First-principles data

r2SCAN+rVV10 gives Cs3AsSe4 (#62) a band centre from the valence band top (filled shells, Se 4p) of -1.16 eV.

r2SCAN+U predicts that NpRbCs2Br6 (#14) has a band centre from the valence band top (filled shells, Np 5f) of -0.31 eV, an electrons per atom (filled shells, Br 4p) of 5.6 and a band centre from the valence band top (filled shells, Br 4p) of -2.29 eV.

r2SCAN+rVV10 predicts that Bi2MnSe4 (Fd-3m) has a band centre from the valence band top (filled shells, Se 4p) of -2.17 eV.

r2SCAN+rVV10 predicts that K3Sn2Br7 (I4/mmm) has a band centre from the valence band top (filled shells, Br 4p) of -3.62 eV.

r2SCAN+rVV10 gives Ga2Ca5Sb6 (#55) a band centre from the valence band top (filled shells, Sb 5p) of -2.36 eV.

r2SCAN+rVV10 predicts that TlHIBr (#160) has a band centre from the valence band top (filled shells, I 5p) of -0.89 eV, an electrons per atom (filled shells, Br 4p) of 5.2 and a band centre from the valence band top (filled shells, Br 4p) of -2.38 eV.

r2SCAN+rVV10 gives Ca2TlCs2Cl7 (#139) a band centre from the valence band top (filled shells, Cl 3p) of -0.94 eV.

r²SCAN gives CuYCaSeS2 (#63) a band centre from the valence band top (filled shells, S 3p) of -2.96 eV.